DFT results

Formula	Space group	Functional	Result
IrAg2Cu2Al5	Cm, monoclinic	PET-OMat-S (machine-learned potential)	lowest optical-branch frequency at the BZ center (negative for an imaginary mode) 67.20 1/cm
CoNi5	P4/mmm, tetragonal	DFT (PBEsol)	total magnetic moment per atom 0.79 μ_B/atom